| Formula | Method | Remark | Rate per path of exchange with a surface atom (25 °C) [s⁻¹] | Rate per path of exchange with a surface atom (100 °C) [s⁻¹] | Rate per path of exchange with a surface atom (250 °C) [s⁻¹] | Rate per path of exchange with a surface atom (400 °C) [s⁻¹] |
|---|---|---|---|---|---|---|
| Ta adatom on Rh(100) | transition-state theory on PBEsol with r2SCAN+rVV10's prefactor | the same calculation in r2SCAN+rVV10 missed its lab check on barriers; the adatom is metastable, as it's lower once it enters or rearranges the surface; the prefactor is assumed, and may be tenfold off | 1e-09 | 1.9e-05 | 1.5 | 730 |
| Mg adatom on Al(100) | transition-state theory on RPBE with r2SCAN+rVV10's prefactor | the same calculation in r2SCAN+rVV10 missed its lab check on barriers; the prefactor is assumed, and may be tenfold off | 1.1e+09 | 6.4e+09 | 4.9e+10 | 1.5e+11 |
| In adatom on Au(111) | transition-state theory on RPBE with r2SCAN+rVV10's prefactor | the same calculation in r2SCAN+rVV10 missed its lab check on barriers; the prefactor is assumed, and may be tenfold off | 40000 | 1.2e+06 | 6.2e+07 | 5.4e+08 |
| individual Rh adatom on top of the second pseudomorphic Rh layer on Cu(111) | transition-state theory on PBEsol | not checked against measurements; a lower route may have been missed; the adatom is partly embedded, or the surface buckles under it; the added element's arrangement is assumed; the prefactor is assumed, and may be tenfold off | 0.0043 | 6.0 | 25000 | 2.7e+06 |